formula  symmetry  case  method  remark  result
Pt  Fm-3m  Ag on Pt's site at the top of the slip by 1/6[11-2] on (111)  r2SCAN  -  Bader charge of Ag (on the site nearest the fault plane) 0.31 e; distance from Ag to its nearest atom (on the site nearest the fault plane) 2.796 Å; Bader charge of Ag (far from the fault) 0.32 e; distance from Ag to its nearest atom (far from the fault) 2.794 Å; relaxation volume (far from the fault) 1.2 Å³
baddeleyite (zirconium dioxide)  -  Ag substituting for Zr, charge -1, atom: Ag with 4 O at 1.96 to 2.04 Å, part of the defect  r2SCAN  -  Bader charge of Ag (ground state) 1.20 e
one Ag atom on free-standing monolayer 1H-WS2 with one W vacancy  -  where it lands  r²SCAN+rVV10  -  Bader charge of Ag 0.44 e; Hirshfeld moment of Ag 0.06 μB; net spin moment 1 μB; shortest Ag-S distance 2.46 Å; shortest Ag-W distance 3.09 Å
NiSi (nickel monosilicide)  Pnma  vacancy-mediated migration of Ag, substitutional on the Si site, paired with a Si vacancy, b < a < c setting  r2SCAN  -  Bader charge of Ag (at the transition state) -0.10 e; magnetic moment of Ag (at the transition state) 0.0 μB; relaxation volume (at the transition state) 4.5 Å³; shortest Ag-Ni distance (at the transition state) 2.45 Å; shortest Ag-Si distance (at the transition state) 2.51 Å
TiN  Fm-3m  Ag migration by the vacancy mechanism, on Ti's site, paired with a vacancy of Ti  r2SCAN  -  Bader charge of Ag (in the lowest state) 0.57 e; magnetic moment of Ag (in the lowest state) 0.0 μB; relaxation volume (in the lowest state) 3.7 Å³; shortest Ag-N distance (in the lowest state) 2.12 Å
one Ag atom on a suspended 1H-MoS2 monolayer having a single upper-face S vacancy, with 2% biaxial tensile strain  -  as adsorbed, incident from above  r²SCAN+rVV10  -  Bader charge of Ag 0.10 e; Hirshfeld moment of Ag 0.06 μB; net spin moment 1 μB; shortest Ag-Mo distance 2.79 Å
one Ag atom on free-standing pristine monolayer 1T-PtS2  -  where it lands  r²SCAN+rVV10  -  Bader charge of Ag 0.45 e; shortest Ag-S distance 2.61 Å
one Ag atom on a free-standing octahedral (1T) ZrS2 monolayer missing one S atom from its upper face  -  adsorption site on approach from below  r²SCAN+rVV10  -  Bader charge of Ag 0.53 e; shortest Ag-S distance 2.53 Å
Ag_Ta substitutional defect in amorphous TaN  -  mean across local environments, one per site  r2SCAN  a learned potential made the glass  Bader charge of Ag 0.20 e; Bader volume of Ag 15.8 Å³; magnetic moment of Ag 0.0 μB; distance from Ag to its nearest atom 2.25 Å
MoN (molybdenum mononitride)  Pnma  Ag interstitial migration, a > c > b  r2SCAN  -  Bader charge of Ag (at the transition state) 0.39 e; magnetic moment of Ag (at the transition state) 0.0 μB; relaxation volume (at the transition state) 27.5 Å³; shortest Ag-N distance (at the transition state) 2.02 Å; shortest Ag-Mo distance (at the transition state) 2.33 Å
excess Ag atom in non-crystalline Na2Si2O5  -  q = 0, mean over supercells  r2SCAN  a learned potential made the glass  Bader charge of Ag (at the start of migration) 0.01 e; net spin moment (at the start of migration) 1 μB; distance from Ag to its nearest atom (at the start of migration) 2.33 Å; strain energy of the glass (at the start of migration) 0.35 eV
InGaZnO4  P2/m  Ag on Ga's site, Ga and Zn ordered in rows, charge 0, atom: Ag with 5 O at 1.99 to 2.17 Å, part of the defect  r2SCAN  -  Bader charge of Ag (ground state) 1.11 e